Crystal, Case, Functional, Remark, "ΔE_form with CH₄, H₂O and H₂ gases as the energy reference [eV]"
CH2CH2OH adsorbed on Ru(0001) precovered with 1.9 chd per nm², "1.59 nm² cell, chd: 1,3-cyclohexadiene", optB88-vdW//rev-vdW-DF2, the same calculation in rev-vdW-DF2 missed its lab check on clean surfaces, 1.38